First-principles data

crystal  space group  theory  result
Ra$_{2}$VCl$_{6}$  P2$_{1}$/c  r2SCAN+U+rVV10  m$_{e}$* (10° from [10$\bar{1}$]) 0.64 m₀; effective electron mass m*$_{e}$ (⊥ to that direction) 0.62 m₀
C$_{12}$H$_{6}$N$_{4}$O$_{2}$Zn  Pc  r2SCAN+rVV10  effective mass of electrons at an angle of 3° to the crystallographic c axis 2.8 m₀; electron effective mass along the b axis 7.6 m₀; effective mass of conduction electrons along a direction inclined 3° to the reciprocal lattice vector a* 23 m₀